Q: What does r2SCAN+SOC give for PbGe [Pmm2] (keeping the SnGe lattice)?
A: The DOS within ~0.2 eV of EF is 0.143 states/eV per atom.

Q: What does BLYP give for Ti6Nb3NiPd2 [Cmmm]?
A: The DOS within ~0.4 eV of EF is 1.061 states/eV per atom.

Q: What does PET-OMat-S (machine-learned potential) give for InGa3Al2N6 [P3m1]?
A: The elastic constant C44 is 85.04 GPa, the Poisson's ratio (Voigt–Reuss–Hill average) is 0.248, the HV (empirical estimate) is 15.03 GPa, the aggregate compressional wave velocity VP is 7.484 km/s, the transverse elastic wave velocity in the polycrystal is 4.331 km/s and the Debye temperature from elastic wave velocities is 624.3 K.

Task: estimate the DFT (PBEsol) result for Ta2NbIn [P4/mmm] (on the lattice of Zr2NbIn).
Answer: resistivity ρ at 300 K 44.1 μΩ·cm

Task: estimate the r2SCAN+D3(BJ) result for K2NaVO8 [I-42m].
Answer: E_f -1.42 eV per atom

Task: estimate the DFT (LDA) result for Cd2Zn2SSe3 [P3m1] (remark: doubtful: it includes the strain energy of another functional's geometry).
Answer: E_f -0.60 eV per atom

Q: What does HISS give for VSn [I4/mmm]?
A: The DOS within ~0.2 eV of EF is 0.474 states/eV per atom and the mean magnitude of the group velocity on the Fermi surface is 4.548 10⁵ m/s.

Task: estimate the DFT (PBEsol) result for RbBaAgVSe4 [I-4].
Answer: E_f -0.92 eV per atom

Q: What does MACE-MPA-0 (machine-learned potential) give for SrCu2GeP [I4mm]?
A: The E_f is -0.47 eV per atom.

Q: What does DFT (r2SCAN) give for D022 VNi3 [I4/mmm] (+2.25% shear strain between [100] and [001])?
A: The calculated VBM–CBM gap is 0.00 eV.

Task: estimate the DFT (LDA) result for cadmium cyanamide (CdCN2) [R-3m] (sheared by +3.6% between the [11-20] and [1-100] axes).
Answer: frequency of the lowest Γ-point optical mode (negative values denote imaginary frequencies) 192.3 cm-1, average high-frequency dielectric constant 4.711 and n_avg (long-wavelength limit, mean over directions) 2.171

Task: estimate the PET-MAD-S 1.6 (machine-learned potential) result for Zn2SiGeSb4 [I-4].
Answer: E_f -0.04 eV per atom